Simulation summary

When Au2TaF3 in Pm is calculated with DFT (r2SCAN), the volumetric mass density is 10.25 g cm⁻³, the formation energy ΔE$_{cp}$ relative to the most competing phases is 68 meV/atom, the cohesion energy is 4.94 eV atom⁻¹ and the DOS(E$_{F}$) is 0.16 per eV per atom.
We ran DFT (r2SCAN) on orthorhombic PrH$_{3}$ (praseodymium trihydride) in Pmmn and found that its atomic volume is 10.6 Å^3/atom.
We ran DFT (r2SCAN) on monoclinic Ti$_{2}$Se$_{5}$ in P2$_{1}$/m and found that its net magnetization is 0.00 μB/atom.
When the (10$\bar{1}$0) facet of wurtzite beryllium oxide is calculated with r²SCAN+rVV10, the ionization potential is 7.37 eV.
When tetragonal SrB$_{4}$O$_{7}$ (strontium tetraborate) in P4$_{1}$2$_{1}$2 is calculated with G0W0@r²SCAN, the computed E$_{g}$,dir − E$_{g}$ (G0W0, no excitonic effects) is 0.36 eV.
When full-Heusler Fe$_{2}$VGa (double counting: fixed, bands: r2scan, kelvin: 600) is calculated with r²SCAN+DMFT at 600 K with a fixed double counting, paramagnetic, the paramagnetic DMFT band gap is 0.0 eV, the maximum persistent local moment μ$_{loc}$ (one Cartesian component, paramagnetic DMFT) is 0.07 μ_B and the max. local √⟨m_z²⟩ (DMFT) is 1.71 μ_B.
When orthorhombic Ge$_{5}$Te$_{3}$ in Cmcm is calculated with PET-MAD, harmonic, on a structure that the potential relaxed and DFT didn't, the lowest zone-center optical phonon frequency (MLIP, imaginary shown as negative) is 13 cm⁻¹, the ω$_{max}$(Γ) (MLIP, no LO-TO splitting) is 280 cm⁻¹, the lowest phonon frequency at cell-doubling wavevectors from a machine-learning potential (negative if imaginary) is 7 cm⁻¹, the most negative phonon frequency (MLIP, 0 if no imaginary modes) is 0 cm⁻¹, the highest phonon frequency from a machine-learned interatomic potential is 280 cm⁻¹ and the mean phonon frequency ⟨ω⟩ (MLIP) is 145 cm⁻¹.
We ran DFT (r2SCAN) on tetragonal Zr$_{3}$Ti$_{2}$Fe$_{2}$Pd$_{4}$Sn$_{5}$ in P4$_{2}$/nmc and found that its atomic volume is 19.5 Å^3/atom.